Calculated properties

monoclinic HfO2 (P21/c), C on O's site next to Sn on Hf's site, on the O site with 3 Hf neighbours at a mean 2.08 Å, net spin 0 μB at charge +2 and 1 μB at charge +1, in a metastable form at charge +2; DD-r2SCAN (remark: a lower electronic state was found; one charge is never the lowest (negative U)); charge-state transition level (2+/+) referenced to the VBM: 2.62 eV; charge-state transition level (2+/+) under the CBM: 3.96 eV
individual N atom on the (211) surface of Mo; transition-state theory on RPBE with r2SCAN+rVV10's prefactor (remark: the same calculation in r2SCAN+rVV10 missed its lab check on barriers); single-path hopping rate in the second most favourable direction at 25 °C: 3.4e-05 s⁻¹; single-path hopping rate in the second most favourable direction at 100 °C: 0.11 s⁻¹; single-path hopping rate in the second most favourable direction at 250 °C: 1000 s⁻¹; single-path hopping rate in the second most favourable direction at 400 °C: 170000 s⁻¹
gas-phase dissociation S(NEt2)2 → S(NEt2) + NEt2; ωB97M-V//ωB97X-D3(BJ) (remark: not checked against measurements); dissociation energy at 0 K: 1.99 eV
initially bare Ru(10-10), after adsorbing 4.4 H per nm², 0.92 nm² cell; r2SCAN+rVV10 (remark: from a provisional projection; its electronic state is in doubt; r2SCAN+rVV10's magnetism here may be an artefact); average H–Ru ICOHP of added H bonded to 2 Ru: -2.16 eV; average covalent bond order ICOBI between H and Ru for newly added H bonded to 2 Ru: 0.34
bare AlN (10-10) substrate, N atom (bonded to 2 C and Hf, and to Al of the surface; one of 3 alike) of intact adsorbed Hf(NEtMe)4, adsorbate coverage of 0.59 per nm²; HSE06 ΔSCF on r2SCAN+rVV10 geometries (remark: not checked against measurements; partly dissociated, with a bond stretched by over 18%; at best metastable, as a reacted form is lower); N 1s core-level shift relative to N bonded to 2 C and one Hf in gas-phase Hf(NEtMe)4: 0.54 eV
a Si dangling bond (backed by three N) with added F near the interface of Si3N4 on the polar faces of GaN, 1.0 Å into the amorphous Si3N4 from interface 2, the N face, (000-1), of GaN against Si3N4; hybrid DFT (HSE06) (remark: one site in one model); M_tot (spin) for charge state 0: 0.00 μB; nearest-neighbor distance of the F atom, to Si, charge state 0: 1.606 Å; IAO charge on the fluorine atom (q = 0): -0.54 e
CuAu-I ordered InGaAs2, complex formed by an As vacancy defect and Si on the Ga site, In and Ga in alternate (001) planes (the real alloy is mostly random), charge 0, Cs symmetry, atom: the defect's Si, with 3 As as neighbours; DFT (r2SCAN); largest eigenvalue of the on-site force-constant matrix (all other atoms held fixed): 7.22 eV/Å²; intermediate principal value of the onsite force-constant tensor Φii (all other atoms clamped): 6.72 eV/Å²; smallest eigenvalue of the on-site force-constant matrix with all other atoms held fixed: 6.30 eV/Å²
α-cristobalite SiO2(101) surface with 4.9 single silanols/nm², etch step (*CH2)SiF3 + HF(g) + NH3(g) → *CH3 + NH3(g) + SiF4(g) (HF breaking the last Si-C back bond, with NH3 as the proton's relay), simulation cell of 1.63 nm²; r2SCAN+rVV10 (remark: this method missed its lab check on barriers; a barrierless path may exist; a higher saddle may lie on the way; the saddle covers only a later part of the step; the saddle covers only part of the step); reverse activation energy relative to the adsorbed products: 1.51 eV
gallium zinc oxide (amorphous, 1 Ga per 5 Zn), Zn atom (bonded to 4 O; 2.35 Å from the defect) at interstitial H (charge -1; as a hydroxyl; nearest metals Zn at 2.3 Å, Zn at 2.5 Å, Zn at 2.8 Å, Zn at 3.0 Å and Zn at 3.4 Å); LAK on r2SCAN geometries (remark: such values missed their lab check; a learned potential made the glass; metals trap two of the electrons, and in HSE06 such forms are almost never as stable as charge +1; includes a lasting rearrangement of the glass); ⁶⁷Zn quadrupole coupling C_Q (eQV_zz/h): 32.3 MHz
a-Al3O3N, one Ne atom; rev-vdW-DF2 on r2SCAN+rVV10 geometries (remark: not checked against measurements; a learned potential made the glass); solution energy E_sol at the lowest-energy site (gas-phase reference, negative = bound, median over 5 simulation cells): 0.80 eV
O vacancy–F complex in the interface region of Al2O3 on the Ga-terminated (001) surface of GaAs, 0.1 Å into the amorphous Al2O3 from interface 1, the upper cation-terminated (001) face of GaAs against Al2O3; TASK (remark: one site in one model; one charge is only metastable; the same calculation in HSE06 missed its lab check); +1/0 trap level above the GaAs valence band edge: 1.83 eV
adsorbate-free Ni (111) facet, surface Ni atom (bonded to H and 9 Ni; level with the adsorbate-free surface's top heavy atom; one of 2 alike) beside reacted EtSH (split into C2H5S (on Ni) and H (on Ni)), adsorbate coverage of 1.20 per nm²; r2SCAN+rVV10 (remark: other products may be lower); r(Ni-H): 1.70 Å; shortest Ni-Ni bond distance: 2.40 Å; Ni-Ni bond length (max): 2.48 Å
reaction [Ce(HO2)(H2O)7]³⁺ ⇌ [Ce(O2)(H2O)7]²⁺ + H⁺ in aqueous solution, ligand, in any protonation state: peroxide; r2SCAN-D4/SMD//B3LYP-D4 with no outer waters and a literature proton hydration energy (remark: the same calculation in ωB97M-V/SMD missed its lab check; the method's mean absolute error on like measurements is 4.0 log units); ionisation constant pKa at 25 °C: -7.1
amorphous In-Ga-Zn-O (In:Ga:Zn = 10:1:1), O atom (bonded to 4 In at 2.10 to 2.27 Å), pristine, quenched model 6; LAK on r2SCAN geometries (remark: such values missed their lab check; a learned potential made the glass); C_Q(¹⁷O): 2.12 MHz
cuprite (red copper oxide), complex formed by Zn on the Cu site and Cl on the O site, net charge 0 e; DFT (r2SCAN) (remark: such values missed their lab check, which had only other elements); initial-state contribution to the Cu 2p XPS binding-energy shift from the pristine crystal, averaged over 2 atoms 1.8 Å from the defect centre: -0.29 eV; Cu 2p XPS binding energy shift from the pristine host (initial-state approximation, one atom 2.4 Å away from the defect center): -0.59 eV; Cu 2p XPS binding energy shift from the pristine host (initial-state approximation, one atom 3.3 Å away from the defect center): 0.14 eV; initial-state Cu 2p BE shift vs. pristine bulk (one atom at 3.4 Å from the defect center, lower-valued of 2 distinct environments there): 0.13 eV; initial-state ΔEB(Cu 2p) w.r.t. perfect crystal (one atom at r = 3.4 Å from defect center, higher-valued of 2 site types at this r): 0.47 eV; Cu 2p XPS binding energy shift from the pristine host (initial-state approximation, one atom 3.5 Å away from the defect center): 0.53 eV
bare (0001) surface of α-Al2O3, surface O atom (bonded to 2 Al, and to Si of the adsorbate; 0.2 Å above the adsorbate-free surface's top heavy atom; one of 2 alike) beside the adsorbed product of the step SiCl3* → SiCl2* + Cl* (earlier: Si2Cl6 dissociates at its bond to SiCl3; SiCl3 = trichlorosilyl), adsorbate coverage of 0.73 per nm²; r2SCAN ΔSCF on r2SCAN+rVV10 geometries (remark: its lab check passed, but had no case like this; the product may have lower forms); O 1s BE (vs. E_vac of the adsorbate-free surface, one-point calibration to experiment): 537.23 eV; O 1s binding energy shift relative to the substrate peak: 1.89 eV; initial-state contribution to the O 1s core-level shift relative to the substrate peak: 1.87 eV; final-state (screening) contribution to the O 1s binding energy shift from the substrate line: 0.02 eV
OH/4H-SiC(0001) (1 ML, Si on-top sites), band of the Si-O stretch of OH bonded to Si (mixed with the motion of the slab's own bonds; bend of OH bonded to Si; 7 modes per cell) at the reacting site after the step O-H* + MoO2Cl2 → O-MoO2Cl* + HCl, in-plane cell area of 1.0 nm²; DFT (PBEsol) (remark: an idealized termination; the product may have lower forms); avg. bond length (stretching bonds): 1.660 Å
bixbyite diindium trioxide, complex formed by an interstitial H atom and N on the O site, total magnetic moment 1 μB for q = +3 and 0 μB for q = +2, metastable configuration at q = +3; HISS (remark: it has rearranged away from the named sites; one charge is never the lowest (negative U); the pair isn't bound at some charges; one vibration describes it poorly; the host also self-traps holes; such barriers missed their lab check, and real ones can be far lower); classical hole capture barrier at charge +2 from the configuration coordinate diagram: 0.03 eV; activation barrier for capture of a hole at charge +2, Marcus model: 0.02 eV
5-atom Fe cluster on the Cu(111) surface, unreacted with the surface; RPBE (remark: the same calculation in r2SCAN+rVV10 missed its lab check); energy of the heaped or upright form relative to the flat-lying form: -0.27 eV
*CH3Cl → *CH3 + *Cl on the Hf/N-terminated HfN(100) facet; r2SCAN+rVV10//rev-vdW-DF2 (remark: not checked against measurements); ΔE_rxn (species adsorbed separately): -3.28 eV
clean (101) face of TiO2 in the anatase structure, surface O atom (bonded to 2 Ti, and to Ta of the adsorbate; 0.1 Å above the adsorbate-free surface's top heavy atom) beside intact adsorbed TaCl5, adsorbate coverage of 0.86 per nm²; r2SCAN+rVV10; minimum bond distance r_min(O–Ti): 2.00 Å; maximum O–Ti bond length: 2.05 Å; length of the O-Ta bond to the adsorbed species: 1.99 Å
the reaction Co(acac)2(g) + 2 SiH2Cl2(g) → CoSi2(s) + 2 CH3CCH(g) + 2 HCHO(g) + 2 CO(g) + H2(g) + 4 HCl(g), acac: acetylacetonate; rev-vdW-DF2 (remark: this method missed its lab check, putting depositions too far uphill); ΔE_elec of reaction: 9.85 eV; Gibbs reaction energy at 200 °C, all gases at 1 bar each: 3.36 eV; Gibbs reaction energy at 300 °C, all gases at 1 bar each: 2.17 eV; Gibbs reaction energy at 400 °C, all gases at 1 bar each: 0.99 eV
NiCp2 adsorbed on bare monoclinic ZrO2(-111), coverage 0.75 per nm², intact; r2SCAN+rVV10; E_def(surface): 0.16 eV; deformation energy of the adsorbate: 0.03 eV; adsorbate-slab interaction energy, excluding deformation energies: -1.21 eV; nonlocal dispersion contribution to the adsorption energy: -0.51 eV
Si• with Ge, O and Si back bonds near the interface of HfO2/SiO2 on Si0.75Ge0.25(001) coherently strained to Si, 0.6 Å into the Si0.75Ge0.25 from interface 1, the upper (001) face of Si0.75Ge0.25 against SiO2, total charge 0, reaction: Si-H + H2S → Si-SH + H2; HISS (remark: one path at one site in one model; an end point may not be fully relaxed; not checked against measurements); transition-state energy relative to the isolated neutral passivated site and gas-phase H2S: 2.88 eV
hafnium zirconate (HfZrO4) (Pc, No. 7), complex formed by an O vacancy defect and Ta on the Hf site, polar orthorhombic phase, Hf and Zr in alternate (001) planes, charge -2, spin 1/2, on the O site with 1 Hf and 2 Zr at a mean 2.11 Å, about C1 symmetry, nucleus: Zr with 6 O at 2.03 to 2.31 Å, 3.06 Å from the atom with the most spin; PBEsol on HSE06 geometries (remark: hardly checked against measurements for such a metal; the isotropic part is numerically unsure by about 3 MHz; the isotropic part lacks core polarization); ⁹¹Zr Fermi contact term A_iso: -23.8 MHz
gaseous Mg(EtCp)(OH), name: (ethylcyclopentadienyl)(hydroxo)magnesium; binary-encounter-Bethe (BEB) theory on Hartree-Fock orbitals with an ωB97M-V threshold (remark: not checked against measurements); Maxwellian-averaged ionization rate coefficient at an electron temperature of 2 eV: 7.2e-16 m³/s; Maxwellian-averaged ionization rate coefficient at an electron temperature of 3 eV: 4.8e-15 m³/s; Maxwellian-averaged ionization rate coefficient at an electron temperature of 5 eV: 2.8e-14 m³/s; Maxwellian-averaged ionization rate coefficient at an electron temperature of 10 eV: 1.4e-13 m³/s
wolfram (W) (Im-3m, No. 229), substitutional Ca; DFT (r2SCAN); QTAIM atomic charge q(Ca): 1.06 e; μ(Ca): 0 μB; trace of the relaxation volume tensor: 5.7 Å^3; nearest Ca–W separation: 2.81 Å
near-interface V_Ga for SiO2 on polar-face Al0.25Ga0.75N, 5.8 Å from interface 1 toward the Al0.25Ga0.75N bulk, metal-polar (0001) Al0.25Ga0.75N/SiO2 boundary, bonds to 4 N; HISS (remark: one site in one model; a metastable level in HSE06; a broken-symmetry spin state; the same calculation in HSE06 missed its lab check); +1/0 trap level above the Al0.25Ga0.75N valence band edge: 0.97 eV
one Zr atom on free-standing monolayer 1H-MoS2 with a 21.8° tilt boundary of pentagons and heptagons, with Mo-Mo bonds, at the transition state for passing through; r2SCAN+rVV10; distortion energy of the sheet: 4.19 eV
indium gallium zinc oxide (InGaZnO4) (P2/m, No. 10), Ir on the Ga site, Ga and Zn ordered in rows, charge 0, spin 1, about Cs symmetry, nucleus: O with 2 Zn at 1.96 Å, 1 Ga at 2.04 Å and 1 Ir at 2.10 Å, 2.1 Å from the atom with the most spin; r2SCAN on HSE06 geometries; eQV_zz/h at the ¹⁷O nucleus: -2.49 MHz; atomic spin population (Voronoi partitioning): 0.212 electrons
C on Si's site near the interface of nitrided SiO2 on the polar faces of 4H-SiC, 0.7 Å into the 4H-SiC from interface 1, the Si face, (0001), of 4H-SiC against nitrided SiO2, at a site bonded to 3 C + 1 N; hybrid DFT (HSE06) (remark: one site in one model; a metastable level; this method missed its lab check; includes rebonding); vertical transition level for charge -1 to 0 above the VBM of 4H-SiC: 1.62 eV; E(q = 0, geometry of q = -1) − E(q = 0, relaxed geometry): 1.50 eV; offset ΔQ of the potential energy minima in the configuration coordinate diagram, 0/-1: 7.0 amu^½ Å
interstitially incorporated Bi in amorphous TaB2, starting positions at the largest voids, after relaxation, mean over sites; DFT (r2SCAN) (remark: a learned potential made the glass); electrons lost by Bi at its resting site (Bader analysis): 0.21 e; Bader volume of Bi at rest: 20.4 Å^3; local magnetic moment of Bi in the relaxed position: 0 μB; shortest interatomic distance from Bi after relaxation: 2.43 Å